First-principles data

amorphous HfO2 on single-layer WSe2, O atom (bonded to 3 Hf at 1.99 to 2.17 Å; 0.2 Å from the defect's centre; 6.2 Å into the amorphous HfO2 from the interface) at an O vacancy (charge +2; 6.4 Å into the amorphous HfO2 from the interface) in a stack | r2SCAN ΔSCF on HSE06+D3(BJ) geometries (remark: atoms' shifts narrowly missed their lab check; one small model of the interface; includes a wider rearrangement of the stack; an unsure alignment; atoms move off their sites; the defect has rebonded away from its first site) | O 1s core-level shift relative to the same atom in the defect-free structure: 0.39 eV